Formula  Symmetry  Method  Result
CsYMgI6  P312  r²SCAN shifted to the HSE06 gap + spin-orbit coupling  onset of direct absorption at 1 per μm 3.92 eV; calculated onset above band gap 0.06 eV; onset of direct absorption at 10 per μm 4.20 eV; direct absorption at 589 nm 0.00 per μm; efficiency of an ideal solar cell 0.5 μm thick by direct absorption 0.1 %
C8H8Br4  P21/c  r²SCAN+rVV10  energy above hull 183 meV/atom; cohesive energy 4.30 eV/atom; density 2.73 g/cm³
CaRu<sub>4</sub>Sb<sub>12</sub>  Im-3  r2SCAN  shear modulus 46.6 GPa; Young's modulus 121 GPa; Poisson ratio 0.30; density 7.77 g/cm³; hydrostatic bulk modulus 101 GPa; universal anisotropy index 0.39
Ni<sub>2</sub>Rh<sub>3</sub>Cu  C2/c  r2SCAN  formation energy 0.1 eV per atom
Ti<sub>2</sub>Pt<sub>3</sub>Zn  C2/m  r2SCAN  log moment slope with log volume 0.87; hydrostatic bulk modulus 209 GPa
tetragonal La<sub>4</sub>Ni<sub>3</sub>O<sub>10</sub>  -  HSE06  calculated gap of one spin 3.74 eV
AcZr<sub>2</sub>F<sub>11</sub>  Ibam  r2SCAN  nearest neighbours (Zr–F) 2.03 Å; nearest neighbours (Ac–F) 2.51 Å
MgPd<sub>5</sub>Bi  P4/mmm  r2SCAN  absorption of a small sphere in water (400 to 700 nm) 16 μm²/μm³; absorption of a small sphere in water (700 to 1350 nm) 4.1 μm²/μm³
Y<sub>6</sub>GaBi<sub>2</sub>  P-62m  r²SCAN+rVV10  calculated band gap with spin-orbit coupling 0.00 eV
HfZrRh<sub>2</sub>  Cmcm  r2SCAN  interband ε2 (0.5 eV) 44; interband ε2 (0.75 eV) 40; interband ε2 (1 eV) 35; interband ε2 (1.25 eV) 31; interband ε2 (1.5 eV) 28; interband ε2 (2 eV) 19
YRh<sub>2</sub>Zn<sub>4</sub>  P4<sub>2</sub>/mnm  r2SCAN  reflectance (450 nm) 58 %; reflectance (550 nm) 60 %; reflectance (633 nm) 62 %; reflectance (650 nm) 62 %
K3Co2PaO6  C2/m  r²SCAN+U  electron density of states mass 5.2 m_e; effective density of conduction states at 300 K 3e+20 per cm³; distance to the next conduction band of its spin 0.05 eV; distance to the conduction bottom of the other spin 0.13 eV; hole mass 4.3 m_e; hole density of states mass 3.9 m_e
Sr<sub>2</sub>LaPd<sub>4</sub>Ge<sub>4</sub>  Immm  r2SCAN  reflectance (450 nm) 38 %; reflectance (550 nm) 53 %; reflectance (633 nm) 54 %; reflectance (650 nm) 54 %
LiBa<sub>2</sub>OsN<sub>4</sub>  P2<sub>1</sub>/m  r2SCAN  states at the Fermi level per eV per atom of its element (Ba 5d) 0.21; states at the Fermi level per eV per atom of its element (Os 5d) 0.83; states at the Fermi level per eV per atom of its element (N 2p) 0.24
ZrMo<sub>3</sub>B<sub>2</sub>C<sub>2</sub>  Amm2  r2SCAN  permittivity at 633 nm (ε1) 3.1; permittivity at 633 nm (ε2) 21
Pd<sub>4</sub>InBi  C2/m  r2SCAN  mean Bader basin volume (Pd) 17.5 Å³; mean Bader basin volume (In) 15.3 Å³; mean Bader basin volume (Bi) 20.7 Å³